optB88-vdW gives Hf3Pb in Pm-3m a theoretical band gap of 0.00 eV.
LDA predicts that tetragonal CeC2 in No. 139 has a theoretical band gap of 0.00 eV. When it is measured, the band gap is 0 eV (CaC2 type, metallic, no gap).
HISS gives a (100)-oriented ZnLiRbO2 surface in No. 119 (7.0 Å film) a theoretical band gap of 3.78 eV.
HSE06 predicts that a (10-11)-oriented Ni7W6 surface in No. 166 (12.1 Å film) has a theoretical band gap of 0.00 eV.
HSE06 predicts that FeSc6Se2 in No. 189 has a theoretical band gap of 0.00 eV.
PBEsol+DMFT predicts that CoNi in P-3m1 has a theoretical band gap of 0.00 eV.
HSE06 predicts that Zr6Mo3W in Amm2 has a theoretical band gap of 0.00 eV.
r2SCAN+rVV10 gives GeSbTe3 in No. 160 a theoretical band gap of 0.00 eV.
r2SCAN+SOC gives the (110) surface of AuSn5P4 in I4/mmm (11.1 Å film) a theoretical band gap of 0.00 eV.
vdW-DF3-opt1 gives SnTi2S4Te2 in No. 8 a theoretical band gap of 0.00 eV.
PBEsol gives Ru3NbTa2 in No. 123 a theoretical band gap of 0.00 eV.
HSE06+D3(BJ) predicts that Al2GaTe3 in No. 12 has a theoretical band gap of 1.99 eV.
rMS-RPBEl gives Zn2CdSTe2 in No. 119 a theoretical band gap of 1.02 eV.
HSE06 gives Bi2In3Ba in No. 12 a theoretical band gap of 0.00 eV.
LDA predicts that a (010)-oriented Cd2PbSeTe2 surface in No. 8 (6.8 Å film) has a theoretical band gap of 1.16 eV.
HISS+SOC predicts that InAl2AsSb2 in Imm2 has a theoretical band gap of 1.64 eV.
HSE06 predicts that Ag3CaSr2 in No. 164 has a theoretical band gap of 0.00 eV.
HSE06+D3 predicts that GaGeS3 in No. 162 has a theoretical band gap of 2.15 eV.
HSE06+D3 predicts that PoHgSe2 in No. 12 has a theoretical band gap of 0.92 eV.
HSE06 gives a (100)-oriented ZnNa2SiSe4 surface in No. 82 (16.6 Å film) a theoretical band gap of 3.22 eV.
mTASK predicts that a (100)-oriented ordered Si0.5Ge0.25Sn0.25 surface in No. 42 (12.1 Å film, hydrogen-capped) has a theoretical band gap of 1.36 eV.
r²SCAN predicts that Al2AgBa in No. 12 has a theoretical band gap of 0.00 eV.
HISS gives Sn2Pd4YMg in No. 166 a theoretical band gap of 0.00 eV.
HSE06 predicts that a (11-20)-oriented Al2GdSi2 surface in No. 164 (6.3 Å film) has a theoretical band gap of 0.00 eV.